ferroelectric RbH2PO4 (Fdd2), F substituting for O (next to 1 H and 1 P), 1 in 16 | DFT-HSE06 (remark: doubtful) | cell spin magnetic moment: 0.000 Bohr magnetons | maximum local spin moment: 0.000 Bohr magnetons
Ru2AuAl3, (110) film, about 11 Å thick (on the ordered crystal's own axes) | DFT-r2SCAN | N(E) within ~0.2 eV of E$_{F}$: 0.297 states/eV per atom
C$_{5}$Ti$_{6}$, slab model of the (110) surface, ≈9 Å thick, Ti → Zr substitution at the outermost Ti sites | DFT-r2SCAN | vacuum work function: 2.25 eV
Mg2LaPt2 (I4/mmm) | SevenNet-l3i5 (machine-learned potential) | E$_{f}$: -0.93 eV atom⁻¹
Pt$_{12}$ScSn$_{3}$ (P4/mmm), neutral platinum vacancy defect (VPt) (site 1 of 5), 32-atom host supercell, chemical potentials taken from the elemental phases | PET-MAD-S 1.6 (machine-learned potential) | E$_{form}$: 2.07 eV
Nb$_{3}$O$_{6}$Zr (R$\bar{3}$), hafnium on the niobium site (HfNb), sublattice concentration 1/12 | DFT-PBEsol | cell spin magnetic moment: 1 Bohr magnetons | maximum local spin moment: 0.104 Bohr magnetons
ordered Hf$_{0.25}$Zr$_{0.75}$Bi (Pmmn), sodium on the hafnium site (NaHf), sublattice concentration 1/4 | DFT-HSE06 | substitutional energy: 0.84 eV
Ag$_{5}$AlLa$_{6}$, slab model of the (010) surface, roughly 8 Å in thickness, a {110} face of the cubic parent, outermost silver substituted with gold | DFT-HSE06 | N(E) within ~0.2 eV of E$_{F}$: 0.697 states/eV per atom
SrAgCu2Sb2 (P-3m1), (10-10) surface, 11.4 Å film | DFT-HSE06 (remark: doubtful: it includes the strain energy of another functional's geometry) | γ$_{surf}$: 0.73 J m⁻²
Mn$_{2}$O$_{8}$SnSr$_{2}$ (C2/m), (110) facet, 10.4 Å slab | DFT-HSE06 | calculated energy gap: 2.81 eV
SrCa2Au (Pnma), (010) surface, 9.9 Å film | DFT-r2SCAN | γ$_{surf}$: 0.47 J m⁻²
BaGaNiPd (R3m), (11$\bar{2}$0) facet, 4.3 Å slab | DFT-PBEsol | vacuum work function: 3.52 eV